Computed values

PBE predicts that the (100) surface of NiBe3 (Pm-3m) (no spin) has a γ_surf of 2.2 J/m².
PBE predicts that Pt2Au (111) (Fd-3m, #227) has a γ_surf of 0.9 J/m².
r2SCAN+rVV10 predicts that half-Heusler CaAuBi (110) has a γ_surf of 0.9 J/m².
r2SCAN+rVV10 gives CsBaAs (102) (P4/nmm, #129) a γ_surf of 0.4 J/m².
r2SCAN predicts that γ-Ga (001) (another cut) has a γ_surf of 0.5 J/m². Experiment gives Ga (Cmce) a mean surface energy of 0.767 J/m² (283 to 293 K).
r2SCAN+rVV10 gives fluorite-type NbH2 (111) a γ_surf of 1.4 J/m².
r2SCAN predicts that the (001) surface of BaPr3Ni4 (P21/m) (no spin) has a γ_surf of 0.3 J/m².
r2SCAN predicts that Sc3InO (111) (Pm-3m, #221) has a γ_surf of 1.3 J/m².
r2SCAN predicts that the (110) surface of orthorhombic LaGaO3 (Pnma) (remark: perhaps lowered by a distortion) has a γ_surf of 1.4 J/m².
r2SCAN+rVV10 gives ZrTa4Si4 (10-1) (P2_1, #4) a γ_surf of 2.5 J/m².
r2SCAN+rVV10 gives the (10-13) surface of CdBr (P-3m1) (remark: perhaps lowered by a distortion) a γ_surf of 0.2 J/m².
r2SCAN gives the (10-11) surface of La3Mg3Ni2Zn (P-62m) (no spin) a γ_surf of 1.0 J/m².
PBE predicts that phi-AgIn2 (101) has a γ_surf of 0.5 J/m².
r2SCAN predicts that SrIrBe2 (0001) (R-3m, #166) (another cut) has a γ_surf of 1.0 J/m².
r2SCAN+rVV10 gives the (20-21) surface of BaCd2P2 (P-3m1) a γ_surf of 0.7 J/m².
r2SCAN gives the (10-13) surface of Mg3Ti2O5 (P-3m1) (remark: may be polar) a γ_surf of 1.3 J/m².
PBE gives YRu2 (111) (Fd-3m, #227) (another cut) a γ_surf of 1.9 J/m².
r2SCAN gives the (111) surface of BaAl2 (Fd-3m) a γ_surf of 0.5 J/m².
PBE gives CsY2Pb2 (001) (I4/mmm, #139) a γ_surf of 0.1 J/m².
PBE predicts that Ba2Bi3 (112) (Immm, #71) has a γ_surf of 0.4 J/m².
PBE gives CsBa3Si4 (001) (P2_1/m, #11) a γ_surf of 0.1 J/m².
r2SCAN gives the (102) surface of LiGaSi2N4 (I-42m) a γ_surf of 2.2 J/m².
PBE gives SrLaPt (010) (Cmcm, #63) a γ_surf of 0.3 J/m².
r2SCAN+D4 gives the (10-2) surface of YGeCl5 (P21/m) a γ_surf of 0.1 J/m².